Calculated properties

formula & space group & functional & volume [Å³ per atom] \\
\hline
manganese beryllium silicide (Mn$_2$Be$_3$Si) & P6$_3$/mmc & r²SCAN & 9.5 \\